First-principles data

formula  space group  system  method  enthalpy with the Cmce phase taken as zero [meV atom⁻¹]
CO2  Fm-3m  at p = 6 GPa  RPA@r²SCAN  3628